DFT results

According to DFT (r2SCAN), MgMo2Ir3 [P4/mmm] has a Mg-site V_zz of -0.04 ×10²¹ V/m², a Mo-site V_zz of 1.03 ×10²¹ V/m², an EFG asymmetry (Mo) of 0.00, an abs(C_Q) for Mo of 0.550 MHz and a maximum molybdenum nuclear quadrupole resonance (NQR) frequency of 0.165 MHz.

According to r2SCAN+rVV10, Tl3BiSn2Te6 [#12] has a Bi-site V_zz of -1.98 ×10²¹ V/m², an EFG asymmetry (Bi) of 0.72, an abs(C_Q) for Bi of 20.2 MHz, a maximum bismuth nuclear quadrupole resonance (NQR) frequency of 3.21 MHz, a Sn-site V_zz of 1.37 ×10²¹ V/m² and an EFG asymmetry (Sn) of 0.64.

According to DFT (r2SCAN), dibarium germanate [#11] has a Ge-site V_zz of -1.11 ×10²¹ V/m², an EFG asymmetry (Ge) of 0.59, an abs(C_Q) for Ge of 5.24 MHz and a maximum germanium nuclear quadrupole resonance (NQR) frequency of 0.849 MHz.

At the DFT (r2SCAN) level, Y3GaC3 [#51] shows a Ga-site V_zz of -10.5 ×10²¹ V/m², an EFG asymmetry (Ga) of 0.07, an abs(C_Q) for Ga of 43.6 MHz and a maximum gallium nuclear quadrupole resonance (NQR) frequency of 21.8 MHz.

At the r2SCAN+U level, FePd3O6 [Cmmm] shows a Fe-site V_zz of 15.2 ×10²¹ V/m² and an EFG asymmetry (Fe) of 0.51.

According to DFT (r2SCAN), BaZn2Al6 [#123] has a Ba-site V_zz of 1.26 ×10²¹ V/m², an EFG asymmetry (Ba) of 0.00, an abs(C_Q) for Ba of 7.18 MHz, a maximum barium nuclear quadrupole resonance (NQR) frequency of 3.59 MHz, a Zn-site V_zz of -1.82 ×10²¹ V/m² and an EFG asymmetry (Zn) of 0.00.

According to r2SCAN+U, Li3Cu2HP4O14 [#2] has a Cu-site V_zz of -16.0 ×10²¹ V/m², an EFG asymmetry (Cu) of 0.40, an abs(C_Q) for Cu of 85.1 MHz, a maximum copper nuclear quadrupole resonance (NQR) frequency of 43.7 MHz, a H-site V_zz of 0.58 ×10²¹ V/m² and an EFG asymmetry (H) of 0.77.

At the r2SCAN+rVV10 level, Ca6Sb3As [#14] shows an As-site V_zz of 4.39 ×10²¹ V/m², an EFG asymmetry (As) of 0.97, an abs(C_Q) for As of 33.0 MHz and a maximum arsenic nuclear quadrupole resonance (NQR) frequency of 18.9 MHz.

At the DFT (r2SCAN) level, BaMg4Au [Pmma] shows a Ba-site V_zz of -5.07 ×10²¹ V/m², an EFG asymmetry (Ba) of 0.88, an abs(C_Q) for Ba of 28.9 MHz and a maximum barium nuclear quadrupole resonance (NQR) frequency of 16.2 MHz.

According to DFT (r2SCAN), Y2Co2Zn [#15] has a Zn-site V_zz of 2.96 ×10²¹ V/m², an EFG asymmetry (Zn) of 0.93, an abs(C_Q) for Zn of 8.74 MHz and a maximum zinc nuclear quadrupole resonance (NQR) frequency of 2.34 MHz.

At the DFT (r2SCAN) level, SrGaSn [P-6m2] shows a Sr-site V_zz of 1.82 ×10²¹ V/m², an EFG asymmetry (Sr) of 0.00, an abs(C_Q) for Sr of 13.4 MHz, a maximum strontium nuclear quadrupole resonance (NQR) frequency of 2.23 MHz, a Ga-site V_zz of -1.00 ×10²¹ V/m² and an EFG asymmetry (Ga) of 0.00.

According to DFT (r2SCAN), Sc4NiRu2Sn [#166] has a Ni-site V_zz of 1.53 ×10²¹ V/m², an EFG asymmetry (Ni) of 0.00, an abs(C_Q) for Ni of 5.99 MHz, a maximum nickel nuclear quadrupole resonance (NQR) frequency of 3.00 MHz, a Ru-site V_zz of -0.65 ×10²¹ V/m² and an EFG asymmetry (Ru) of 0.00.

According to DFT (r2SCAN), Rb3BiO3 [#198] has a Bi-site V_zz of -47.1 ×10²¹ V/m², an EFG asymmetry (Bi) of 0.00, an abs(C_Q) for Bi of 481 MHz, a maximum bismuth nuclear quadrupole resonance (NQR) frequency of 80.1 MHz, an O-site V_zz of 8.56 ×10²¹ V/m² and an EFG asymmetry (O) of 0.14.

According to DFT (r2SCAN), BaZn2AlSn [I4mm] has a Ba-site V_zz of 3.75 ×10²¹ V/m², an EFG asymmetry (Ba) of 0.00, an abs(C_Q) for Ba of 21.4 MHz, a maximum barium nuclear quadrupole resonance (NQR) frequency of 10.7 MHz, a Zn-site V_zz of -3.11 ×10²¹ V/m² and an EFG asymmetry (Zn) of 0.32.

According to r2SCAN+rVV10, C10H13BrO2 [#4] has a Br-site V_zz of 71.2 ×10²¹ V/m², an EFG asymmetry (Br) of 0.02, an abs(C_Q) for Br of 532 MHz and a maximum bromine nuclear quadrupole resonance (NQR) frequency of 266 MHz.

At the DFT (r2SCAN) level, Zr2AuSb3 [P-4m2] shows a Zr-site V_zz of -1.49 ×10²¹ V/m², an EFG asymmetry (Zr) of 0.81, an abs(C_Q) for Zr of 6.32 MHz and a maximum zirconium nuclear quadrupole resonance (NQR) frequency of 1.73 MHz.